{"formula": "ordered SnGe0.5Si0.5O3", "sg": "R3, no. 146", "xc": "SevenNet-l3i5 (machine-learned potential)", "bulk modulus [GPa]": 35}